DFT results

compound; symmetry; theory; result
Na3YbAt6; C2; r2SCAN+rVV10; "nearest-neighbour Yb–At distance 3.13 Å; nearest-neighbour Na–At distance 3.22 Å"
La4SiBr6; #55; r2SCAN+rVV10; "nearest-neighbour La–Si distance 2.90 Å; nearest-neighbour La–Br distance 3.04 Å"
EuCu(SeO3)2; #15; r2SCAN+U; "nearest-neighbour Se–O distance 1.69 Å; nearest-neighbour Cu–O distance 2.01 Å; nearest-neighbour Eu–O distance 2.48 Å"
RhPtGe4; #15; r2SCAN meta-GGA; "nearest-neighbour Rh–Ge distance 2.45 Å; nearest-neighbour Pt–Ge distance 2.51 Å"